Calculated properties

Compound & Symmetry & System & Functional & Remark & Result \\
\hline
Mg$_2$Sc$_2$Ag$_3$(10-11) surface & R-3m & 8.1 Å film & DFT-r2SCAN & - & average DOS within approximately ±0.2 eV of the Fermi level 0.680 states/eV per atom \\
Co$_4$InS$_8$(001) surface & F-43m & 4.8 Å film & DFT-r2SCAN & - & average DOS within approximately ±0.2 eV of the Fermi level 0.286 states/eV per atom; spin polarisation in the vicinity of the Fermi level -47.06 %; largest on-site spin moment 0.747 μ_B \\
Nb4MoGe3 & I4/mcm & (101) surface, 4.5 Å film & DFT-PBEsol & - & average DOS within approximately ±0.2 eV of the Fermi level 0.756 states/eV per atom \\
CaHg2 & P6/mmm & - & TASK & - & average DOS within approximately ±0.2 eV of the Fermi level 0.390 states/eV per atom; average band velocity magnitude at E$_F$ 6.936 10⁵ m/s \\
BaAgZn$_2$(11-20) surface & R3m & 6.7 Å film & DFT (LDA) & - & average DOS within approximately ±0.2 eV of the Fermi level 0.482 states/eV per atom \\
VNi$_2$Ga(110) surface & Fm-3m & 6.1 Å film & DFT (LDA) & - & average DOS within approximately ±0.2 eV of the Fermi level 1.240 states/eV per atom \\
ordered Ta$_{0.2}$Nb$_{0.8}$ & I4/m & - & DFT-HSE06 & - & average DOS within approximately ±0.2 eV of the Fermi level 1.192 states/eV per atom \\
MgZr$_3$Pt$_2$PdAl$_2$(010) surface & Amm2 & 12.4 Å film & DFT-HSE06 & - & average DOS within approximately ±0.2 eV of the Fermi level 0.524 states/eV per atom \\
Fe$_2$Zr$_2$CSi$_2$(100) surface & C2/m & 4.0 Å film & DFT-r2SCAN & - & average DOS within approximately ±0.2 eV of the Fermi level 0.770 states/eV per atom \\
Zr3Pd2In & P4/mmm & (110) surface, 4.4 Å film & DFT-PBEsol & - & average DOS within approximately ±0.2 eV of the Fermi level 1.452 states/eV per atom \\
CaZrIr$_2$(110) surface & P4/mmm & 11.4 Å film & DFT (LDA) & - & average DOS within approximately ±0.2 eV of the Fermi level 0.841 states/eV per atom \\
WMo$_2$Ge$_6$(010) surface & Immm & 4.1 Å film & HSEsol & - & average DOS within approximately ±0.2 eV of the Fermi level 0.816 states/eV per atom \\
Fe$_5$Pt$_2$PdNi$_2$ & Pmmm & - & DFT-PBEsol & - & average DOS within approximately ±0.2 eV of the Fermi level 0.659 states/eV per atom; spin polarisation in the vicinity of the Fermi level -45.54 %; isotropic shear modulus μ (Hill approximation) 96.12 GPa; Young's modulus E in the Hill approximation 251.2 GPa; largest on-site spin moment 2.905 μ_B; ν (Hill average) 0.307 \\
FeNiZn$_2$(110) surface & P4/mmm & 3.7 Å film & r2SCAN+rVV10 & - & average DOS within approximately ±0.2 eV of the Fermi level 0.614 states/eV per atom; largest on-site spin moment 2.858 μ_B \\
Nb$_3$W(0001) surface & R-3m & 5.6 Å film & r2SCAN+SOC & doubtful & average DOS within approximately ±0.2 eV of the Fermi level 0.930 states/eV per atom \\
Co$_3$PtNi$_2$ & - & (001)-oriented slab, about 10 Å thick, with Ru for the outermost Co & DFT-r2SCAN & doubtful & average DOS within approximately ±0.2 eV of the Fermi level 0.820 states/eV per atom \\
Ti$_2$TaRh$_3$(110) surface & P4/mmm & 4.1 Å film & BEEF-vdW & - & average DOS within approximately ±0.2 eV of the Fermi level 1.122 states/eV per atom \\
rutile WO2 & P42/mnm & - & DFT-HSE06 & doubtful & average DOS within approximately ±0.2 eV of the Fermi level 0.171 states/eV per atom \\
Mg2Rh2Si & P4/mbm & (100) surface, 9.1 Å film & DFT-HSE06 & - & average DOS within approximately ±0.2 eV of the Fermi level 0.431 states/eV per atom \\
Sr$_4$Ca$_3$(101) surface & I4/mmm & 9.1 Å film & optB88-vdW & - & average DOS within approximately ±0.2 eV of the Fermi level 1.331 states/eV per atom \\
Y$_3$PTe$_2$ & - & (10-10)-oriented slab, about 11 Å thick (on the ordered crystal's own axes), with Se for the outermost Te & DFT-PBEsol & - & average DOS within approximately ±0.2 eV of the Fermi level 0.592 states/eV per atom \\
MgHfPtZn & F-43m & (110) surface, 9.1 Å film & DFT-r2SCAN & - & average DOS within approximately ±0.2 eV of the Fermi level 0.548 states/eV per atom \\
CoAuIn$_3$(11-20) surface & P3m1 & 9.0 Å film & DFT-PBEsol & - & average DOS within approximately ±0.2 eV of the Fermi level 0.544 states/eV per atom \\
NpPd2Si2 & I4/mmm & - & DFT-HSE06 & not the ground state & average DOS within approximately ±0.2 eV of the Fermi level 0.515 states/eV per atom; spin polarisation in the vicinity of the Fermi level -10.15 %; largest on-site spin moment 3.700 μ_B \\